{"formula": "CaAu2Zn", "sg": "Pnma", "xc": "DFT (r2SCAN)", "shortest Au–Zn bond length [angstrom]": 2.59, "shortest Ca–Au bond length [angstrom]": 3.04}
{"formula": "Sc2MnFeGe2", "sg": "Ibam", "xc": "DFT (r2SCAN)", "shortest Fe–Ge bond length [angstrom]": 2.59, "shortest Mn–Ge bond length [angstrom]": 2.60, "shortest Sc–Ge bond length [angstrom]": 2.74}
{"formula": "Ta2Ni9Sn", "sg": "P4/mmm", "xc": "DFT (r2SCAN)", "shortest Ta–Ni bond length [angstrom]": 2.50, "nearest-neighbour Ni–Ni distance [angstrom]": 2.54, "shortest Ni–Sn bond length [angstrom]": 2.59}
{"formula": "GaS2BrO8", "sg": "C2/m", "xc": "DFT (r2SCAN)", "shortest S–O bond length [angstrom]": 1.46, "shortest Ga–O bond length [angstrom]": 1.93, "shortest Br–O bond length [angstrom]": 2.06}
{"formula": "Y5Ni2Si", "sg": "I4/mcm", "xc": "DFT (r2SCAN)", "nearest-neighbour Ni–Ni distance [angstrom]": 2.67, "shortest Y–Ni bond length [angstrom]": 2.86, "shortest Y–Si bond length [angstrom]": 3.16}
{"formula": "MgCoZn11", "sg": "C2/m", "xc": "DFT (r2SCAN)", "shortest Co–Zn bond length [angstrom]": 2.49, "nearest-neighbour Zn–Zn distance [angstrom]": 2.50, "shortest Mg–Zn bond length [angstrom]": 3.00}
{"formula": "RbTl2BiBr6", "sg": "R3", "xc": "r2SCAN+rVV10", "shortest Bi–Br bond length [angstrom]": 2.86, "shortest Rb–Br bond length [angstrom]": 3.28, "shortest Tl–Br bond length [angstrom]": 3.28}
{"formula": "La4CNCl2", "sg": "P2/m", "xc": "DFT (r2SCAN)", "shortest La–N bond length [angstrom]": 2.58, "shortest La–C bond length [angstrom]": 2.61, "shortest La–Cl bond length [angstrom]": 3.13}
{"formula": "Ti3Mn2Si3", "sg": "Cmcm", "xc": "DFT (r2SCAN)", "shortest Mn–Si bond length [angstrom]": 2.30, "shortest Ti–Si bond length [angstrom]": 2.60}
{"formula": "SrI2", "sg": "Pnma", "xc": "r2SCAN+rVV10", "shortest Sr–I bond length [angstrom]": 3.30}
{"formula": "Na4Y3ScO8", "sg": "R-3m", "xc": "DFT (r2SCAN)", "shortest Sc–O bond length [angstrom]": 2.18, "shortest Y–O bond length [angstrom]": 2.26, "shortest Na–O bond length [angstrom]": 2.47}
{"formula": "Hf4Ni3P8", "sg": "P-4m2", "xc": "DFT (r2SCAN)", "shortest Ni–P bond length [angstrom]": 2.18, "nearest-neighbour P–P distance [angstrom]": 2.53, "shortest Hf–P bond length [angstrom]": 2.71}